Simulation summary

- C14 Al2Hf (P63/mmc), +3% biaxial strain in the (0001) plane: r2SCAN length of lattice vector a 5.378 Å, c-axis lattice parameter 8.516 Å, mass density 7.237 g/cm^3, mean nearest-neighbour distance 2.770 Å, smallest first-neighbour distance of hafnium 3.073 Å, largest Hf–ligand distance in the first coordination shell 3.296 Å; vs observed: unstrained Al2Hf (MgZn2 type (C14), P63/mmc): a = 5.244 Å; unstrained Al2Hf (P63/mmc): density 7.532 g/cm³ (X-ray)
- CuInO (Aem2), -3% uniaxial strain along [100]: PBE length of lattice vector a 10.26 Å, unit-cell parameter b 6.629 Å, c-axis lattice parameter 6.280 Å, mass density 6.047 g/cm^3, mean nearest-neighbour distance 2.015 Å, smallest first-neighbour distance of indium 2.154 Å